First-principles data

## Y2RhSi2 (space group P4/mbm)
r²SCAN-L results
formation energy per atom: -0.91 eV per atom

## La2 Sb1 Te1 (space group No. 166)
DFT-HSE06 results
remark: without LO-TO splitting
maximum zone-center phonon frequency (no LO-TO splitting): 151 cm⁻¹

## As2 Bi1 Cs1 Zn4 (space group No. 123)
DFT (LDA) results
N(E) within ~0.2 eV of EF: 0.161 states/eV per atom

## C4 Si1 Ta2 W1 (space group No. 156)
DFT-r2SCAN results
V/N: 12.8 Å3/atom

## Mg2 Mo1 O8 Sc2 W1 (space group No. 12)
DFT-HSE06 results
remark: not the ground state
calculated direct gap Eg,dir: 1.953 eV
highest spin magnetic moment among all atomic sites: 1.710 Bohr magnetons

## Ga4 S2 Se1 Te1 (space group No. 8)
r²SCAN+D3(BJ) results
minimum distance from Te to its nearest neighbors: 2.605 Å
distance from Te to its farthest first-shell neighbor: 2.619 Å

## Hf1 Te4 Ti1 (space group No. 10), at p = 3 GPa
HSE06+D3(BJ) results
N(E) within ~0.2 eV of EF: 0.237 states/eV per atom

## K1 P1 Sr1 (space group No. 216)
DFT-PBEsol results
effective mass of electrons: 0.23 mₑ

## Al1 As4 Ga2 In1 (space group No. 38)
AM05 results
V/N: 24.2 Å3/atom

## Cd2 P1 Sb3 Si2 (space group No. 5)
r²SCAN+SOC results
effective mass of electrons: 0.09 mₑ

## Ag1 Au1 Cu1 Ta1 Te4 (space group No. 16)
HISS results
effective mass of electrons: 0.83 mₑ

## fluorite-type strontium chloride (space group No. 225), +2.4% isotropic strain within the (111) plane
PET-OMat-S+D3(BJ) (machine-learned potential) results
strain-induced change in total energy: 4.447 meV per atom
mean in-plane stress σ∥ (positive = tensile): 0.968 GPa

## InGa3Al2Sb6 (space group Pmm2)
DFT-r2SCAN results
remark: doubtful
effective mass of electrons: 0.13 mₑ

## Ba1 Fe1 O5 Sr2 (space group No. 71)
DFT-r2SCAN results
V/N: 14.8 Å3/atom

## Cu3 Ru2 (space group No. 139)
DFT-HSE06 results
formation energy per atom: 0.34 eV per atom

## V2TiSiC4 (space group P3m1), +2.25% uniaxial strain along [0001]
MACE-MPA-0 (machine-learned potential) results
strain-induced change in total energy: 3.311 meV per atom
uniaxial normal stress (compression negative): 4.142 GPa

## Al3 As2 Ga3 Sb4 (space group No. 156)
PET-MAD-S 1.6 (machine-learned potential) results
elastic stiffness coefficient c44: 25.72 GPa
isotropic Poisson ratio (VRH): 0.259
empirically estimated Vickers hardness: 4.682 GPa
isotropic aggregate VP: 4.497 km/s
polycrystalline shear wave velocity: 2.564 km/s
Debye temperature (elastic): 282.1 K

## Cl4 F2 Lu1 Y1 (space group No. 5)
r²SCAN-L results
excess enthalpy over a mechanical mixture of C2/c LuFCl2 and C2/c YFCl2: 0.390 meV per atom

## Cd3 Mg1 S4 (space group No. 215)
SCAN results
remark: doubtful: it includes the strain energy of another functional's geometry
formation energy per atom: -1.00 eV per atom

## K2 Li2 Se4 Ti1 (space group No. 21), [100]–[001] shear strain: +0.75%
DFT-HSE06 results
calculated direct gap Eg,dir: 2.703 eV

## Ir1 La1 (space group No. 194)
DFT-PBEsol results
N(E) within ~0.2 eV of EF: 0.351 states/eV per atom
⟨vF⟩: 4.987 10⁵ m/s
ħω_p (directional average): 3.418 eV
in-plane Drude plasma frequency: 3.313 eV
unscreened plasma frequency along c: 3.618 eV
⟨ρλ⟩ (orientational average): 25.34 10⁻¹⁶ Ω m²

## Ir1 La1 Na1 Sr2 (space group No. 123), same cell size and shape as Sr2CaLaIr
revTPSS results
N(E) within ~0.2 eV of EF: 0.609 states/eV per atom

## SbAsP6 (space group R3)
DFT-r2SCAN results
lowest optical phonon frequency at Γ (imaginary shown as negative): 73.78 cm⁻¹

## B1 Ga3 P4 (space group No. 160), uniaxial [0001] strain of +2%
DFT-PBEsol results
remark: without LO-TO splitting
maximum zone-center phonon frequency (no LO-TO splitting): 696 cm⁻¹

## Mo1 N2 Zn1 (space group No. 194)
HSE12 results
calculated direct gap Eg,dir: 2.642 eV

## Bi1 K1 Li2 (space group No. 59)
SCAN results
V/N: 28.9 Å3/atom

## Cd2 Mg1 S6 Zn3 (space group No. 156)
B3LYP results
calculated E_gap: 2.78 eV

## Cu1 Nb1 Rh2 (space group No. 123)
PET-OMat-S (machine-learned potential) results
compression modulus: 213 GPa

## As1 Ga2 In1 Sb2 (space group No. 119)
DFT-r2SCAN results
lowest optical phonon frequency at Γ (imaginary shown as negative): 41.15 cm⁻¹
orientation-averaged phonon thermal conductivity at room temperature: 11.13 W/m-K
lattice thermal conductivity κ⊥ (normal to c) at room temperature: 12.34 W/m-K
isotropic average of the lattice thermal conductivity tensor at room temperature in the absence of isotopic disorder: 11.25 W/m-K

## Ba1 Pt1 Zn1 (space group No. 194), uniaxial [11-20] strain of +1%
PET-OMat-S (machine-learned potential) results
strain-induced change in total energy: 0.305 meV per atom
uniaxial normal stress (compression negative): 0.369 GPa

## ZrSn2 (space group I4/mcm)
DFT-HSE06 results
V/N: 26.2 Å3/atom

## HfRe (space group Pm-3m)
AM05 results
N(E) within ~0.2 eV of EF: 0.710 states/eV per atom
⟨vF⟩: 6.926 10⁵ m/s
isotropic shear modulus μ (Hill approximation): 86.95 GPa
polycrystalline Young's modulus (Hill): 230.9 GPa
elastic stiffness coefficient c11: 347.9 GPa
elastic stiffness coefficient c12: 161.4 GPa